Calculated properties

formula  space group  case  method  remark  result
InAs  -  (001)-oriented film, roughly 14 Å in thickness, outermost As sites occupied by N  PBE  -  work function 4.49 eV
ScGdO<sub>3</sub>(100) surface  Pnma  11.5 Å thick film  HSE06  -  calculated band gap 4.61 eV
Ge<sub>2</sub>SbAuTe<sub>5</sub>  P3m1  -  PET-OMAD-S (machine-learned potential)  -  formation energy -0.08 eV per atom
V<sub>2</sub>MgO<sub>6</sub>  C2/m  neutral O vacancy (5-fold site), periodic cell with 27 atoms  PBE  doubtful  largest spin moment on one atom 0.788 μB
SnSiO<sub>4</sub>  P-42<sub>1</sub>m  -  GLLB-SC  -  calculated smallest direct gap 4.401 eV
MoTaSe<sub>4</sub>  P-6m2  Bi replacing Se (next to 3 Mo), on 1 of 16 sublattice sites  rev-vdW-DF2  doubtful  density of states within about 0.4 eV of the Fermi level 0.510 states/eV per atom
Au3Ag3Sn2  Amm2  Ni substituting for Au (site 2 of 2), 1 in 12  r2SCAN  -  density of states within about 0.4 eV of the Fermi level 0.302 states/eV per atom
Sn  P63/mmc  P substituting for Sn (site 1 of 2), 12.5% P  PBEsol  doubtful  density of states within about 0.4 eV of the Fermi level 0.219 states/eV per atom